rhombohedral BiCl6Li2Rb (R-3) was studied in r2SCAN meta-GGA, where its hole eff. mass (directional harmonic avg.) equals 3.622 m_0.
In2GaN3 (Immm) was studied in MS-PBEl, where its hole eff. mass (directional harmonic avg.) equals 0.650 m_0.
C28H12F4N4O2S2 (P-1) (at 4 GPa) was studied in DFT-LDA (remark: doubtful: the gap is so narrow that the bands may be inverted), where its hole eff. mass (directional harmonic avg.) equals 0.774 m_0.
Within LDA+U, triclinic C14H6Mn2O6 (P-1) (remark: doubtful) is found to have a hole eff. mass (directional harmonic avg.) of 7.591 m_0.
tetragonal GeS8Si3 (I-42m) was studied in rev-vdW-DF2, where its hole eff. mass (directional harmonic avg.) equals 0.950 m_0.
monoclinic GeMg2O6Si (Cc) was studied in r2SCAN meta-GGA, where its hole eff. mass (directional harmonic avg.) equals 2.364 m_0.
Within DFT (PBEsol), SrCaLu4O8 (Amm2) is found to have a hole eff. mass (directional harmonic avg.) of 1.349 m_0.
monoclinic AsSe (P21/c) (at 2 GPa) was studied in r2SCAN+D3(BJ), where its hole eff. mass (directional harmonic avg.) equals 0.670 m_0.